DFT-r2SCAN predicts that the point defect Ni_{Zn} in zinc orthostannate (Zn2SnO4) (P4122) (4a site, CN = 6 (O), d_avg = 2.13 Å) has a N_unpaired (q = +2) of 0.0, a N_unpaired (q = +1) of 1, a N_unpaired (q = 0) of 2, a local magnetic moment on the Ni atom in charge state +1, within its PAW sphere of 0.90 Bohr magnetons and a local magnetic moment on the Ni atom in charge state 0, within its PAW sphere of 1.65 Bohr magnetons.